First-principles data

| crystal | system | functional | remark | result |
|---|---|---|---|---|
| amorphous InGaO_x (In/Ga = 3/1) | 54 In atoms, undefected host, quenched structure no. 7 | r²SCAN | such values missed their lab check, which had only other elements; a learned potential made the glass | site-averaged absolute value of C_Q for ¹¹⁵In (all In sites) 215 MHz; ¹¹⁵In QCC C_Q (mean magnitude over the 3 atoms with an oxygen coordination number of 4) 274 MHz; ¹¹⁵In QCC C_Q (mean magnitude over the 16 atoms with an oxygen coordination number of 5) 215 MHz; ¹¹⁵In QCC C_Q (mean magnitude over the 32 atoms with an oxygen coordination number of 6) 214 MHz; ¹¹⁵In QCC C_Q (mean magnitude over the 3 atoms with an oxygen coordination number of 7) 180 MHz |
| amorphous InGaO_x (In/Ga = 1/2) | 24 In atoms, undefected host, quenched structure no. 4 | r²SCAN | such values missed their lab check, which had only other elements; a learned potential made the glass | site-averaged absolute value of C_Q for ¹¹⁵In (all In sites) 205 MHz; ¹¹⁵In QCC C_Q (mean magnitude over the 10 atoms with an oxygen coordination number of 5) 212 MHz; ¹¹⁵In QCC C_Q (mean magnitude over the 13 atoms with an oxygen coordination number of 6) 200 MHz |
| amorphous indium gallium zinc oxide with an atomic ratio of In:Ga:Zn = 3:2:1 | 36 In atoms, undefected host, quenched structure no. 7 | HSE06 on r2SCAN geometries | such values missed their lab check, which had only other elements; a learned potential made the glass | site-averaged absolute value of C_Q for ¹¹⁵In (all In sites) 206 MHz; ¹¹⁵In QCC C_Q (mean magnitude over the 13 atoms with an oxygen coordination number of 5) 268 MHz; ¹¹⁵In QCC C_Q (mean magnitude over the 22 atoms with an oxygen coordination number of 6) 171 MHz |
| amorphous InGaO_x (In/Ga = 1/5) | 12 In atoms, undefected host, quenched structure no. 8 | HSE06 on r2SCAN geometries | such values missed their lab check, which had only other elements; a learned potential made the glass | site-averaged absolute value of C_Q for ¹¹⁵In (all In sites) 233 MHz; ¹¹⁵In QCC C_Q (mean magnitude over the 5 atoms with an oxygen coordination number of 5) 238 MHz; ¹¹⁵In QCC C_Q (mean magnitude over the 6 atoms with an oxygen coordination number of 6) 228 MHz |